Within r2SCAN meta-GGA, Al substituting for Mo at the (114)[1-10] symmetric tilt grain boundary in C11b MoSi2 (substituting on the most compressed Mo site, one solute atom per 0.81 nm²) (remark: not checked against measurements) is found to have an impurity segregation energy with respect to a substitutional lattice site in bulk MoSi2 (negative if bound) of -0.39 eV.
the Cl-for-Mo substitution at the coincidence interface of TiN(001) on tetragonal MoSi2(110) (one solute per 1.06 nm² of interface, lattice-matched at 6:12 surface cells with a 1.7° twist, mismatch strain of 2.7% and -3.8% taken up by TiN) was studied in RPBE (remark: not checked against measurements; an idealized interface, with no sites tried inside the TiN; the solute relaxes over 1 Å off that site), where its minimum segregation energy over all sites, relative to a substitutional site in bulk MoSi2 (negative if bound) equals -4.21 eV.